Co3 Ti4 (0001) surface (P6_3/m), 8.4 Å slab | DFT (PBEsol) | surface energy: 2.38 J/m²
Ta2NbSi2 (P4/mbm), (100) surface, 13.4 Å film | DFT-LDA (remark: doubtful: it includes the strain energy of another functional's geometry) | surface energy: 2.90 J/m²
Cu1 Ni1 (001) surface (I4_1/amd), 12.2 Å slab | HSE06 hybrid DFT (remark: doubtful: it includes the strain energy of another functional's geometry) | surface energy: 0.08 J/m²
Sc3Hf2ZrN6 (C2/m), (010) surface, 4.8 Å film | r2SCAN+SOC (remark: doubtful: it includes the strain energy of another functional's geometry) | surface energy: 3.30 J/m²
Cu1 Mg1 Se4 Zn2 (100) surface (I-42m), 11.2 Å slab | r2SCAN meta-GGA | surface energy: 0.57 J/m²
Ba2 F6 Pb1 (001) surface (Immm), 6.4 Å slab | r2SCAN meta-GGA | surface energy: 0.53 J/m²
Pd2 Sn1 Y1 (10-10) surface (P6_3/mmc), 7.8 Å slab | r2SCAN+SOC | surface energy: 1.52 J/m²
Ba2 S3 Sr1 (100) surface (Immm), 11.0 Å slab | r2SCAN+D4 (remark: doubtful: it includes the strain energy of another functional's geometry) | surface energy: 0.86 J/m²
NdCo2P2 (I4/mmm), (101) surface, 7.1 Å film | DFT (PBEsol) | surface energy: 1.42 J/m²
Be1 P2 Rb4 (11-20) surface (R-3m), 14.4 Å slab | r2SCAN meta-GGA | surface energy: 0.32 J/m²
Co1 Fe4 Ni2 Pd1 (100) surface (I4mm), 7.2 Å slab | PET-OMat-S (machine-learned potential) | surface energy: 2.24 J/m²
Al1 Mn2 Mo1 (110) surface (Fm-3m), 8.2 Å slab | PET-OMat-S (machine-learned potential) | surface energy: 2.28 J/m²
Al2 As1 Ga1 Sb2 (100) surface (I-4m2), 4.2 Å slab | HSE06 hybrid DFT | surface energy: 0.51 J/m²
Hg3 Mg1 S3 Se1 (11-20) surface (R3m), 6.3 Å slab | r2SCAN meta-GGA | surface energy: 0.34 J/m²
magnesium hafnate (MgHfO3) (R-3), (10-11) surface plane, 13.1 Å slab | r2SCAN meta-GGA | surface energy: 1.66 J/m²
Ag1 Co2 Cu1 (100) surface (I4/mmm), 5.3 Å slab | HISS (remark: doubtful: it includes the strain energy of another functional's geometry) | surface energy: 0.94 J/m²
Ca1 Ir3 Ti2 (101) surface (P4/mmm), 8.7 Å slab | r2SCAN+SOC (remark: doubtful: it includes the strain energy of another functional's geometry) | surface energy: 2.26 J/m²
P1 Rh1 Ta1 (001) surface (Pnma), 3.6 Å slab | HSE06 hybrid DFT (remark: doubtful: it includes the strain energy of another functional's geometry) | surface energy: 2.35 J/m²
Au2 Mg1 Sc1 (10-10) surface (P6_3/mmc), 11.8 Å slab | HSE06 hybrid DFT (remark: doubtful: it includes the strain energy of another functional's geometry) | surface energy: 1.55 J/m²
Al1 Ga1 Hf1 (001) surface (P4/nmm), 14.0 Å slab | optB88-vdW (remark: doubtful: it includes the strain energy of another functional's geometry) | surface energy: 1.56 J/m²
In2 O3 Ti1 (100) surface (Pnma), 6.0 Å slab | vdW-DF-cx (remark: doubtful: it includes the strain energy of another functional's geometry) | surface energy: 0.55 J/m²
Ge2 La1 Mn1 Pd1 (100) surface (I-4m2), 4.2 Å slab | DFT (PBEsol) | surface energy: 1.46 J/m²
titanium monotelluride (TiTe) (Pnma), (001) surface plane, 10.0 Å slab | DFT-LDA | surface energy: 1.18 J/m²
Pb6 Se5 Te1 (010) surface (C2/m), 19.6 Å slab | PET-OMat-S (machine-learned potential) | surface energy: 0.34 J/m²